r2SCAN+rVV10 on rescaled r2SCAN geometries gives B trapped at a vacancy of N in TiN (Fm-3m) (remark: not checked against measurements) a log10 of the vacancies per host atom needed to trap half of the B (100 °C) of -79.6, a log10 of the vacancies per host atom needed to trap half of the B (400 °C) of -43.9 and a log10 of the vacancies per host atom needed to trap half of the B (800 °C) of -27.3.

r2SCAN meta-GGA gives B trapped at a vacancy in Pt (Fm-3m, no. 225) (remark: not checked against measurements; run without spin, though r2SCAN would give the crystal moments) a log10 of the vacancies per host atom needed to trap half of the B (100 °C) of -3.7, a log10 of the vacancies per host atom needed to trap half of the B (400 °C) of -2.4 and a log10 of the vacancies per host atom needed to trap half of the B (800 °C) of -1.9.

r2SCAN meta-GGA predicts that B trapped at a vacancy of Al in NiAl (Pm-3m) (remark: not checked against measurements; the lone vacancy reconstructs, with one Ni atom moved from its own site to a site of Al) has a log10 of the vacancies per host atom needed to trap half of the B (100 °C) of -39.9, a log10 of the vacancies per host atom needed to trap half of the B (400 °C) of -22.2 and a log10 of the vacancies per host atom needed to trap half of the B (800 °C) of -14.0.